First-principles data

Crystal & System & Functional & Remark & Result \\
\hline
EtSH adsorbed on α-cristobalite SiO2(101) with 4.9 Si-H per nm² & coverage 0.61 per nm², intact & HSE06-D3//r²SCAN+rVV10 & not checked against measurements & E$_{ad}$ (negative values indicate attraction to the surface) -0.37 eV \\
CO adsorbed on Si-terminated IrSi(011) (axes b < a < c) precovered with 15.3 Si per nm² & 1.57 nm² cell & r²SCAN+rVV10//rev-vdW-DF2 & the same calculation in rev-vdW-DF2 missed its lab check on clean surfaces; the surface itself rearranges; the layer is metastable & adsorption energy, with more negative values meaning stronger binding -1.32 eV; adsorption energy relative to that on the clean surface (positive = destabilized) 0.30 eV \\
MoO$_{2}$Br$_{2}$ on Br-precovered Mo(321) (6.3 Br/nm²) & surface cell area 1.11 nm² & r²SCAN+rVV10//rev-vdW-DF2 & the same calculation in rev-vdW-DF2 missed its lab check on clean surfaces; the layer rearranges into a higher form than its reference, and a lower one may exist & adsorption energy, with more negative values meaning stronger binding -4.15 eV \\
N2H4 adsorbed on Rh(211) precovered with 1.7 (EtCp) per nm² & 1.78 nm² cell & r²SCAN+rVV10//rev-vdW-DF2 & the same calculation in rev-vdW-DF2 missed its lab check on clean surfaces; the slab's lower magnetic state isn't used & adsorption energy, with more negative values meaning stronger binding -1.63 eV \\
HCHO adsorbed on Ru(0001) precovered with 1.3 cod per nm² & 1.59 nm² cell, cod: 1,5-cyclooctadiene & rev-vdW-DF2 & this method missed its lab check on clean surfaces & adsorption energy, with more negative values meaning stronger binding -1.44 eV \\
SiHCl$_{3}$ adsorbed on Si-terminated NiSi$_{2}$(111) precovered with 8.7 Cl per nm² & surface cell area 1.15 nm² & rev-vdW-DF2 & this method missed its lab check on clean surfaces; the surface itself rearranges & adsorption energy, with more negative values meaning stronger binding -0.33 eV; adsorption energy relative to that on the clean surface (positive = destabilized) 0.07 eV \\
SiH$_{3}$CH$_{3}$ adsorbed on Si-terminated TaSi$_{2}$(10$\bar{1}$2) precovered with 7.9 Br per nm² & surface cell area 1.53 nm² & rev-vdW-DF2 & this method missed its lab check on clean surfaces; the surface itself rearranges; an adsorbed state may be short-lived; the layer has a lower arrangement that the search missed; may include a further rebuilding of the surface & adsorption energy, with more negative values meaning stronger binding -0.27 eV \\
acetic acid adsorbed on GaAs(100)-(2×2), ending in As-S pairs & coverage 0.78 per nm², intact & rev-vdW-DF2//r²SCAN+rVV10 & not checked against measurements & E$_{ad}$ (negative values indicate attraction to the surface) -0.65 eV \\
adsorbed CH$_{3}$C(CH$_{3}$)NCHCH$_{2}$ on Al-terminated Ni$_{2}$Al$_{3}$(10$\bar{1}$1) & - & r²SCAN+rVV10//rev-vdW-DF2 & the same calculation in rev-vdW-DF2 missed its lab check & adsorption energy, with more negative values meaning stronger binding -3.06 eV; reaction energy to form it from the gases CH$_{4}$, NH$_{3}$ and H$_{2}$ 3.54 eV \\
acetylacetone (enol) adsorbed on bare Si(111), with adatoms and rest atoms (2×2) & molecular adsorption, coverage 0.65 nm⁻² & ωB97M-V//r²SCAN+rVV10 & the same calculation in r2SCAN+rVV10 missed its lab check; at best metastable, as a reacted form is lower in r2SCAN+rVV10 & E$_{ad}$ (negative values indicate attraction to the surface) -2.41 eV \\
O$_{3}$/Ir(211) with 1.6 EtCp nm⁻² preadsorbed & surface cell area 1.82 nm² & RPBE//rev-vdW-DF2 & the same calculation in rev-vdW-DF2 missed its lab check on clean surfaces; includes a transfer of charge that depends on the cell, and is probably overstated; an adsorbed state may be short-lived; only a state on top of the layer, and a chemisorbed one may have been missed; it may split as it lands & adsorption energy, with more negative values meaning stronger binding -0.48 eV \\
WOF4 adsorbed on Si-terminated tetragonal WSi2(112) precovered with 14.5 F per nm² & 1.24 nm² cell & rev-vdW-DF2 & this method missed its lab check on clean surfaces; the surface itself rearranges; the layer has a lower arrangement that the search missed; may include a further rebuilding of the surface & adsorption energy, with more negative values meaning stronger binding -0.51 eV \\
CH$_{4}$ adsorbed on GaN(10$\bar{1}$0), with one F on each top Ga and one H on each top N & molecular adsorption, coverage 1.01 nm⁻² & rev-vdW-DF2//r²SCAN+rVV10 & not checked against measurements & E$_{ad}$ (negative values indicate attraction to the surface) -0.18 eV \\
Si(OEt)4 adsorbed on fluorinated anatase TiO2(101), with 5.2 terminal F and 5.2 bridging F per nm² & coverage 0.86 per nm², intact & r²SCAN+rVV10 & not checked against measurements; the gap nearly closes, so it's sensitive to the cell and method & E$_{ad}$ (negative values indicate attraction to the surface) -0.64 eV \\
BCl$_{3}$ on C-type (bixbyite) Y$_{2}$O$_{3}$(111) after fluorination to 9.3 F per square nanometre & molecular adsorption, coverage 0.52 nm⁻² & rev-vdW-DF2//r²SCAN+rVV10 & not checked against measurements; one of several forms of this termination & E$_{ad}$ (negative values indicate attraction to the surface) -2.35 eV \\
MoCl$_{5}$ adsorbed on a freestanding MoS$_{2}$ monolayer with one S vacancy per 16 top-layer S sites & molecular adsorption, coverage 0.72 nm⁻² & RPBE-D3//r²SCAN+rVV10 & not checked against measurements; the gap nearly closes, so it's sensitive to the cell and method; at best metastable, as a reacted form is lower in r2SCAN+rVV10 & E$_{ad}$ (negative values indicate attraction to the surface) -0.72 eV \\